DFT results

HSE06 on r²SCAN geometries gives a Zn atom (bonded to 4 O; 3.18 Å from the defect) at an O vacancy (charge +2; the missing O was bonded to 1 Ga and 3 Zn; nearest metals Zn at 2.3 Å, Zn at 2.5 Å, Zn at 2.6 Å, Ga at 2.8 Å and Zn at 3.2 Å) in a-In–Ga–Zn–O with cation ratio In:Ga:Zn = 1:3:6 (remark: such values missed their lab check; a learned potential made the glass; includes a lasting rearrangement of the glass; the sign means little, as η is near 1) a ⁶⁷Zn quadrupolar coupling constant C_Q of 23.4 MHz.
PBEsol on r²SCAN geometries predicts that interstitially incorporated Rh in amorphous Na2Si2O5 (q = +1, cell-to-cell mean) (remark: not checked against measurements; a learned potential made the glass) has a barrier to diffuse 10 Å from its lowest-energy site of 2.43 eV.
r²SCAN with HSE06 band edges gives As at an interstitial site (As(i)) in zircon-type HfSiO4 (remark: a lower state may be missing; the host's gap may be too narrow) a charge-state transition level (+/-) referenced to the VBM of 4.10 eV, a charge-state transition level (+/-) under the CBM of 3.14 eV, a charge-state transition level (-/3-) referenced to the VBM of 5.07 eV and a charge-state transition level (-/3-) under the CBM of 2.18 eV.
ωB97M-V/C-PCM//B3LYP-D4 predicts that aqueous In-As scission with OH⁻ as the etching species (In(OH)2(H2O)-AsH2 cluster for InAs) (4 additional explicit waters, 1 M etchant, alternative (not the lowest) path, hydrolysis) (remark: this method missed its lab check; the metal has fewer neighbors than in many solids, so may react far more easily than its film; the metal may hold too few waters; ωB97M-V's barriers on metals are below measured ones) has an activation free energy at 25 °C (largest rise from the reactants or any earlier minimum) of 158.2 kJ mol⁻¹.
HSE06 predicts that C on O's site next to Ga on Al's site in α-Al2O3 [R-3c] (charge +1, spin 1/2, about C1 symmetry, nucleus: O with 4 Al at 1.85 to 2.17 Å, 2.5 Å from the atom with the most spin) (remark: this charge is never the stable one) has a p-orbital spin population in the atom's PAW sphere of 0.046 electrons.
harmonic transition-state theory on optB88-vdW//rev-vdW-DF2 gives the reaction SiH2OC(CH3)(CHC(CH3)(O))* → SiHOC(CH3)(CHC(CH3)(O))* + H* on Co(0001) (remark: the same calculation in rev-vdW-DF2 missed its lab check on barriers; the barrier may be far too high, as the path may not begin at the reactant's lowest pose) a log10 k_fwd (s⁻¹) at 400 °C of 11.3.
HSE06 predicts that Al on Si's site next to Se on Si's site in diamond cubic Si [Fd-3m] (charge 0, spin 1/2, about C3v symmetry, nucleus: Se with 3 Si at 2.50 to 2.51 Å and 1 Al at 2.55 Å, part of the defect, 2.5 Å from the atom with the most spin) (remark: probably depends on the cell's size; the isotropic part lacks core polarization; in a test radical the isotropic part was over 25% off the all-electron value) has an isotropic part of the ⁷⁷Se hyperfine interaction of 1370 MHz and a ⁷⁷Se dipolar hyperfine constant T (A∥ = A_iso + 2T) of 17.0 MHz.
r2SCAN gives F on O's site next to Si on Ge's site in alpha-quartz GeO2 [P3121] (charge +1, C1 symmetry, atom: the defect's F, with 1 Si, 6 O and 1 Ge as neighbours) a highest single-atom vibrational wavenumber with all other atoms frozen of 696 1/cm, a second-highest vibrational wavenumber from the single-atom partial Hessian (all other atoms frozen) of 233 1/cm and an Einstein wavenumber along the softest principal axis (all other atoms fixed) of 214 1/cm.
HSE06 on r²SCAN geometries gives an O atom (bonded to 3 Ga; 3.02 Å from the defect) at an O vacancy holding two H (charge 0; as two H on metals; the missing O was bonded to 1 In, 1 Ga and 1 Zn; nearest metals Zn at 2.1 Å, Ga at 2.2 Å, In at 2.6 Å, Ga at 2.8 Å and Zn at 3.1 Å) in a-In–Ga–Zn–O with cation ratio In:Ga:Zn = 1:4:1 (remark: such values missed their lab check; a learned potential made the glass) a ¹⁷O QCC (C_Q) of 4.08 MHz.
r2SCAN gives the Cl–O complex (ClSe–OSe) in 2H-WSe2 (2H polytype, at the measured lattice, charge +1, C3v symmetry, local vibrational mode: the 3rd highest of 4) (remark: may lie within the host's longitudinal optical band) a fractional contribution of the defect's chlorine atom to the kinetic energy of the mode of 0.25, a kinetic energy fraction of the mode localised on the largest contributor of the 3 W neighbours at 2.06 Å from the defect O of 0.04, a squared amplitude of the normalized mass-weighted eigenvector on a W atom 2.06 Å from the defect O, 2nd largest of 3 such values of 0.04, a 3rd largest fractional contribution to the mode kinetic energy among the 3 W neighbors 2.06 Å away from the O of the defect of 0.04 and an inclination to the c axis of the motion of the chlorine atom in the defect of 0 deg.
r2SCAN predicts that the Al–Cu complex (Al(Hf)–Cu(i)) in baddeleyite-type HfO2 (charge 0, atom: Al with 5 O at 1.79 to 2.04 Å and 1 Cu at 2.42 Å, part of the defect) has a net Bader charge on Al in the ground state of 2.50 e.
LAK on r²SCAN geometries predicts that an O atom (bonded to 4 In; 3.54 Å from the defect) at interstitial H (charge -1; as a hydroxyl; nearest metals In at 2.8 Å, In at 2.8 Å, In at 3.0 Å, In at 3.0 Å and In at 3.2 Å) in indium gallium oxide (amorphous, 2 In per 1 Ga) (remark: such values missed their lab check; a learned potential made the glass; metals trap two of the electrons, and in HSE06 such forms are almost never as stable as charge +1; includes a lasting rearrangement of the glass) has a ¹⁷O QCC (C_Q) of 1.82 MHz.
r²SCAN molecular dynamics predicts that one impact of a neutral 50 eV Ar atom on amorphous SiO2 with a free OH surface concentration of 1.4 × 10¹⁴ cm⁻² (incident along the normal, aimed at a point 0.1 Å from the highest Si atom, on a line that passes 1.28 Å from O at the top and 1.96 Å from H 0.1 Å above the top, slab at 0 K, at the moment of the greatest force on the projectile) (remark: one trajectory, not a mean; a learned potential made the glass) has a F_projectile of 76.0 eV/Å, a distance from the impinging particle to its closest silicon neighbor of 1.39 Å and a projectile kinetic energy Ek of 12.27 eV.
RPBE gives a normal Ge-Ge bond in the near-interface region of GeO2 on (001)-oriented Ge (model 2) (0.0 Å into the Ge from interface 1, total charge 0, reaction: Ge-Ge + HF → Ge-F + H-Ge) (remark: one path at one site in one model; may include a change elsewhere in the stack; not checked against measurements) an initial-state energy, EIS, with the lone neutral site and HF in the gas phase as the energy zero of 0.33 eV and an energy of the transition state with respect to the neutral site plus free HF of 2.09 eV.
rev-vdW-DF2 gives the reaction 5 Ti(C6H6)2(g) + 3/2 Si3H8(g) → Ti5Si3(s) + 10 C6H6(g) + 3 H2(g) + 3/2 SiH4(g) (remark: this method missed its lab check, putting depositions too far uphill) a reaction energy (electronic) of -6.47 eV, a free energy change of the reaction at 200 °C, 1 bar of each gas of -11.08 eV, a free energy change of the reaction at 300 °C, 1 bar of each gas of -12.03 eV and a free energy change of the reaction at 400 °C, 1 bar of each gas of -12.96 eV.
PBE0-D3(BJ)/SMD//B3LYP-D4 predicts that aqueous cleavage of the Hf-O bond in Hf(OH)3-OY(OH)2(H2O) (cluster model of doped or mixed HfO2) by H2O2 with its O-O bond intact (with 3 extra explicit water molecules and 1 M etchant, route where the new group first attaches to the metal) (remark: this method missed its lab check; the change with temperature is unreliable; the metal has fewer neighbors than in many solids, so may react far more easily than its film; the metal may hold too few waters; ωB97M-V's barriers on metals are below measured ones; forms with a further bridge, which can be much lower, were left out) has a per-bond log10 TST rate (rate in s⁻¹) for 1 M etchant at T = 80 °C of 3.8.
PBEsol ΔSCF on r²SCAN+rVV10 geometries predicts that a surface Ti atom (bonded to 5 N, and to Co of the adsorbate; level with the adsorbate-free surface's top heavy atom) beside the adsorbed product of the step CCTBA → CO* + C11H10Co2O5* (CCTBA dissociates at its Co-C bond) on clean (100)-oriented TiN surface (surface concentration Γ = 0.86 nm⁻²) (remark: its lab check passed, but had no case like this; its calibration, in a metal, may not carry over; the product may have lower forms) has a BE(Ti 2p3/2) relative to the Fermi edge with single-line experimental calibration of 454.97 eV.
RPBE gives TiAl [P4/mmm] (L10 structure, in shear on (001) along [100], other stresses relaxed) (remark: the same calculation in r2SCAN missed its lab check; in r2SCAN an instability sets in before the peak) a theoretical strength in shear τth (first local maximum of the Cauchy stress) of 14.8 GPa.
rev-vdW-DF2 predicts that an ordered monolayer of the carboxylic acid C7H6O2 (R-COOH → RCOO* + ½ H2, R = phenyl) on bare (0001)-oriented titanium surface (Γ = 4.49 molecules nm⁻², 2/cell) (remark: this kind of calculation missed its lab check; r2SCAN+rVV10's magnetism here may be an artefact; such tilts were far too large; a carboxylate has bent over, and binds through its carbon too; without spin, though the layer may be magnetic) has an avg. tail tilt vs. surface normal of 13 deg.
r²SCAN with semicore states gives an O atom (bonded to 1 In, 1 Ga and 2 Zn at 1.91 to 2.20 Å) in a-In–Ga–Zn–O with cation ratio In:Ga:Zn = 2:3:1 (quenched, defect-free, sample ID 3) (remark: such values missed their lab check; a learned potential made the glass) a ¹⁷O QCC (C_Q) of 2.33 MHz.
r2SCAN gives the C–Ga complex (CAs–GaAs) in zinc-blende GaAs (charge state +1) (remark: the ground state's spin is unsure) a Ga Bader charge (one atom, 1.1 Å from the defect center) of 0.64 e, a Ga Bader charge (one atom, 2.0 Å from the defect center) of 0.03 e, a mean Bader charge per atom for 2 Ga atoms lying 2.9 Å from the defect center of 0.82 e, a mean Bader charge per atom for 2 As atoms lying 3.3 Å from the defect center of -0.64 e, a mean Bader charge per atom for 2 Ga atoms lying 3.3 Å from the defect center of 0.50 e and a Ga Bader charge (one atom, 3.8 Å from the defect center) of 0.82 e.
r2SCAN predicts that the Mg–Y complex (MgZr–YZr) in monoclinic ZrO2 [P21/c, #14] (most stable configuration of each charge state) (remark: the pair may not be bound; its two charges lie on unlike sites or axes; not checked against measurements) has a charge-state transition level (-/3-) referenced to the VBM of 0.79 eV, a pressure coefficient of the (-1/-3) transition level relative to the valence band maximum of 7 meV/GPa and a linear pressure coefficient of E_CBM − ε(-1/-3) of -7 meV/GPa.
HSE06-D3(BJ)//r²SCAN+rVV10 gives the etch step (*Ge)2(*GeI)GeI + Br(g) → (*Ge)2GeIBr + *GeI• (Br• breaking the Ge-Ge dimer bond) on germanium (100)-(2×1) with a single iodine on each dimer atom (lateral cell area of 1.28 nm²) (remark: this method missed its lab check on barriers; its electronic state is in doubt; semilocal DFT tends to lower or remove radicals' barriers; the etchant has already bound at the start; the saddle may be that of another motion) an Ea from an intermediate of 0.08 eV.
r²SCAN+rVV10 predicts that an isolated Co adatom on Au(111) under 1.5% biaxial tensile strain (remark: this method missed its lab check on metal adatoms) has an adatom adsorption energy E_ads (gas-phase atom as zero, negative if bound) of -3.221 eV.
LAK on r²SCAN geometries predicts that a Ga atom (bonded to 5 O; 3.02 Å from the defect) at interstitial H (charge +1; as a hydroxyl; nearest metals Zn at 2.4 Å, Zn at 2.5 Å, Zn at 2.5 Å, Ga at 3.0 Å and Zn at 3.0 Å) in gallium zinc oxide (amorphous, 1 Ga per 1 Zn) (remark: such values missed their lab check; a learned potential made the glass; the sign means little, as η is near 1) has a ⁷¹Ga C_Q of 7.2 MHz.
optB88-vdW//rev-vdW-DF2 predicts that breakdown of CCHC(CC)CC already adsorbed on Al/Ru-terminated RuAl(110) into CCHCCC* and C2* (remark: not checked against measurements) has a ΔE of reaction with adsorbates at infinite separation of 0.21 eV.
ωB97M-V/SMD//B3LYP-D4 gives H3PO4-promoted Si–N hydrolysis of the silicon nitride model cluster Si(NH2)(OH)2-NHSiH3 in water (associative attack at 1 molar etchant, with 3 more water molecules included explicitly) (remark: this method missed its lab check; the change with temperature is unreliable; another of the molecules may react from a side branch more easily; ωB97M-V's Si-N barriers are far below those from measured etch rates) an activation free energy at 80 °C (largest rise from the reactants or any earlier minimum) of 29.9 kJ mol⁻¹, a per-bond log10 TST rate (rate in s⁻¹) for 1 M etchant at T = 80 °C of 8.4 and an activation free energy at 160 °C (largest rise from the reactants or any earlier minimum) of 43.5 kJ mol⁻¹.
transition-state theory with Eckart tunneling on ωB97M-V//ωB97X-D3(BJ) gives the gas-phase protolysis Sn(CH3)2Cl2 + HCl → Sn(CH3)Cl3 + CH4 (remark: this method missed its lab check on rates) a log₁₀ reaction probability per collision (100 °C, high-pressure limit) of -20.5, a log₁₀ reaction probability per collision (200 °C, high-pressure limit) of -17.1, a log₁₀ reaction probability per collision (300 °C, high-pressure limit) of -14.8 and a log₁₀ reaction probability per collision (400 °C, high-pressure limit) of -13.2.
r²SCAN-D4//ωB97X-D3(BJ) gives the NbF4⁻ + t-Bu channel of dissociative electron attachment to gas-phase Nb(tBu)F4 (remark: not checked against measurements) a reaction threshold energy from thermochemistry at 0 K of 0.64 eV.
HISS predicts that near-interface C_O plus H in an a-HfO2/a-InGaZnO4 stack (a-InGaZnO4 side of interface 1, d = 3.1 Å) (remark: one site in one model; includes a wider rearrangement of the stack; the passivant doesn't stay bonded at the defect; not checked against measurements) has a hydrogen binding energy (positive when bound, relative to the free atom) for a charge-conserving reaction at q = -1 of 4.19 eV.
HISS gives Cl_O in a-InGaZnO4 (O site originally coordinated by Zn (1.91 Å) and three In (2.16, 2.16 and 2.29 Å)) (remark: a learned potential made the glass; not checked against measurements; one site in one model) an incorporation energy of ½Cl2 into the O vacancy (initial charge 0, final charge +1, Fermi energy at the CBM, negative if exothermic) of -1.39 eV and an incorporation energy of ½Cl2 into the O vacancy (initial charge +2, final charge +1, Fermi energy at the CBM, negative if exothermic) of -2.95 eV.
harmonic transition-state theory on r²SCAN+rVV10//rev-vdW-DF2 gives the reaction iPr-amd* → CH3CH(CH2)NC(CH3)NCH(CH3)CH3* + H* on Ni/Si-terminated NiSi(010) (axes b < a < c) (iPr-amd: N,N'-diisopropylacetamidinate) (remark: the same calculation in rev-vdW-DF2 missed its lab check on barriers) a log10 k_fwd (s⁻¹) at 200 °C of 3.0, a log10 k_fwd (s⁻¹) at 300 °C of 4.6, a log10 k_fwd (s⁻¹) at 400 °C of 5.8 and a log10 of the backward rate constant in site⁻¹ s⁻¹ at 300 °C and unit coverages of -1.4.